Simulation summary

Compound & Functional & Remark & Segregation energy relative to the same defect in bulk CoSi2 (negative = favourable) [eV] \\
\hline
diffusion of the interstitial H along the Σ3 (112)[1-10] symmetric tilt grain boundary in fluorite CoSi2 & DFT-r2SCAN & not checked against measurements & -0.46 \\